Computed values

HSE06 + SOC run on Hg2Cd2ZnSe5 in I-4m2 finished: Seebeck coefficient at zero doping and T = 600 K = -477 μV K⁻¹, Seebeck coefficient at zero doping and T = 900 K = -321 μV K⁻¹
r²SCAN run on Ba2WO3F4 in Cc finished: computed Eg (nonpolar reference) = 4.01 eV
r²SCAN run on NdY3S6 in P21/m, at 300 K finished: force from third-order IFCs as % of that from second-order IFCs at classical thermal displacements = 17, percent 4-phonon contribution to τ⁻¹ of heat-carrying phonons = 4, percentage contribution of tunneling to thermal conductivity = 7
r²SCAN+U+rVV10 run on Rb3Mn2Cl7 in I4/mmm finished: Mn–Cl nearest-neighbor distance = 2.50 angstrom, Rb–Cl nearest-neighbor distance = 3.23 angstrom
r²SCAN + SOC run on Ge2S3 in Pnma (remark: The undoped crystal's own electrons and holes change the coefficient by 10 μV/K or more up to 10¹⁹ per cm³ at 600 K and up to 10¹⁹ at 900 K, and the second set's often at heavier doping and lower temperature too. Those values, of which some even have their sign reversed, hang on the gap, and on giving electrons and holes the same relaxation time. r2SCAN usually makes a gap too narrow. HSE06 gives these bands a gap of 0.99 eV) finished: intrinsic S at T = 300 K (DOS scattering model) = 435 μV K⁻¹, intrinsic S at T = 600 K (DOS scattering model) = 144 μV K⁻¹, intrinsic S at T = 900 K (DOS scattering model) = 62 μV K⁻¹
HSE06 + SOC run on KMgH9C2O10 in P-1, electrons in the conduction band finished: thermoelectric power at 900 K and a carrier density of 1e+18 cm⁻³ = -569 μV K⁻¹, thermoelectric power at 900 K and a carrier density of 1e+19 cm⁻³ = -372 μV K⁻¹, thermoelectric power at 900 K and a carrier density of 1e+20 cm⁻³ = -185 μV K⁻¹
r²SCAN run on melilite-type Sr2ZnGe2OS6 (remark: without LO-TO splitting) finished: maximum zone-center phonon frequency (no LO-TO splitting) = 686 cm^-1
r²SCAN run on SrYbSi4N7 in P63mc finished: Si–N nearest-neighbor distance = 1.70 angstrom, Yb–N nearest-neighbor distance = 2.27 angstrom, Sr–N nearest-neighbor distance = 2.93 angstrom